Calculated properties

TiNi$_2$Te$_3$ (P2$_1$/m) | DFT (LDA) | density of states within about 0.4 eV of the Fermi level 0.813 states/eV per atom
CaY$_3$ (P-6m2) | TM | density of states within about 0.2 eV of the Fermi level 1.855 states/eV per atom | mean Fermi velocity 1.274 10⁵ m/s
La$_5$Ag (P4/mmm) | DFT-PBEsol | density of states within about 0.4 eV of the Fermi level 1.351 states/eV per atom
Pd$_2$Ag$_2$Al (I4/mmm), (110)-oriented surface, 4.1 Å film | r²SCAN+SOC | work function 4.55 eV
Sc$_2$ZrO (P6$_3$/mmc), (11-20)-oriented surface, 6.3 Å film | DFT-r2SCAN | theoretical band gap 0.00 eV
SrPtH$_4$ (Immm), (001)-oriented surface, 10.5 Å film | WC (remark: doubtful: it includes the strain energy of another functional's geometry) | surface energy 0.28 J/m2
Sr$_2$Ag$_3$Zn$_4$Sn (P-4m2), neutral point defect V$_\text{Ag}$ (4-fold site), 30-atom cell, from the pure elements | DFT-PBEsol (remark: doubtful: it relaxed to a cell whose proportions differ from the given one's by over 8%) | formation energy 0.72 eV
HfTa$_2$MoC$_3$ (R3m) | SevenNet-l3i5 (machine-learned potential) | shear modulus (Hill average) 89.13 GPa | Young's modulus (Hill average) 237.7 GPa | elastic constant C11 372.9 GPa | elastic constant C12 189.7 GPa | elastic constant C13 165.4 GPa | elastic constant C33 354.3 GPa
Ta$_2$Mo$_5$ (R-3m), (10-11)-oriented surface, 3.8 Å film | r²SCAN+SOC | surface energy 3.24 J/m2
Ag$_2$SnTe$_3$ (Cmc2$_1$), (110)-oriented surface, 6.7 Å film | DFT-PBEsol | electron affinity 4.49 eV
Sc$_2$HfP$_2$ (P4/mbm) | DFT-PBEsol | volume 17.2 Å³/atom
Ta$_3$W$_2$C$_5$ (Immm), (001)-oriented surface, 15.5 Å film | BEEF-vdW (remark: doubtful: it includes the strain energy of another functional's geometry) | surface energy 2.52 J/m2
Hf$_3$Ta$_4$C$_7$ (Cm), point defect B$_\text{C}$ (site 6 of 7), 1 in 21 | DFT-r2SCAN | density of states within about 0.4 eV of the Fermi level 0.238 states/eV per atom
rock-salt PuSb, point defect W$_\text{Pu}$, 6.25% W | DFT-PBEsol | density of states within about 0.4 eV of the Fermi level 3.427 states/eV per atom | spin polarisation near the Fermi level 92.67 % | net spin moment of the cell 77.86 μB | largest spin moment on one atom 4.952 μB
TiNbNi (Ima2) | SG4 | density of states within about 0.4 eV of the Fermi level 1.140 states/eV per atom
ordered HfS$_{0.2}$Se$_{1.8}$ (P3m1), neutral point defect O$_\text{i}$, 45-atom cell | DD-r²SCANH | theoretical widest gap near the Fermi level 1.036 eV | theoretical gap between filled and empty levels 1.036 eV
PtAu$_4$Ag (Cmc2$_1$) | DFT (LDA) | density of states within about 0.4 eV of the Fermi level 0.362 states/eV per atom
Sr$_2$Ni$_4$Ga$_3$Sn (C222), point defect Tl$_\text{Ga}$ (4-fold site), 1 in 9 | DFT-PBEsol | density of states within about 0.4 eV of the Fermi level 0.587 states/eV per atom
LiSH (Ama2) | revM06 | theoretical band gap 6.18 eV
Sr$_2$Rh$_2$Ga$_3$ (C2/m) | HSEsol | density of states within about 0.4 eV of the Fermi level 0.330 states/eV per atom
FrCdP (P4/nmm) | PET-MAD-S 1.6 (machine-learned potential) | formation energy -0.43 eV/atom
Sc$_3$Cu (Pnma), (001)-oriented surface, 9.0 Å film | r²SCAN+D3(BJ)-ATM | surface energy 1.85 J/m2
ordered Cd$_{0.5}$Zn$_{0.5}$S (Cm), (010)-oriented surface, 7.9 Å film | DFT-HSE06 | theoretical smallest direct gap 3.014 eV
Be2GeSiP4 (I-4), Sn substituting for P, 1 in 16 | PET-OMat-S (machine-learned potential) | substitution energy 2.30 eV
Zr4NiCu (P4/mcc), (101) surface, 4.0 Å film | DFT-r2SCAN | mean distance to the nearest neighbour 2.541 Å | distance between the film's outermost nuclei 2.536 Å | shortest distance between two atoms 2.417 Å
Sr$_2$Pt$_4$Ga$_3$As (C222), point defect Co$_\text{Pt}$ (site 1 of 3), 1 in 12 | PBEsol+DMFT | largest lasting moment of a d shell in the paramagnet 0.819 μB | largest instantaneous moment of a d shell 1.527 μB
W$_4$Mn (I4/m) | DFT-PBEsol | bulk modulus 292 GPa
MoPd$_6$In (P4/mmm), point defect Pb$_\text{In}$, 1 in 4 | DFT-PBEsol | density of states within about 0.4 eV of the Fermi level 0.705 states/eV per atom | spin polarisation near the Fermi level 13.89 % | net spin moment of the cell 2.72 μB | largest spin moment on one atom 0.508 μB
ZrTi$_2$MoGe$_2$ (P4mm) | PET-MAD-S 1.6 (machine-learned potential) | bulk modulus 137 GPa
Cd$_3$InAlO$_6$ (R3m) | r²SCAN+D3(BJ) | theoretical widest gap near the Fermi level 0.526 eV | theoretical gap between filled and empty levels 0.526 eV
IrAg2Zn5 (C2/m), neutral Zn-on-Ir antisite, 32-atom cell, from the pure elements | DFT-HSE06 (remark: doubtful: it includes the strain energy of another functional's geometry) | formation energy 1.27 eV
CeRu4Sn6 (No. 121), (001)-oriented surface, t_film = 9.7 Å | DFT-HSE06 | theoretical band gap 0.00 eV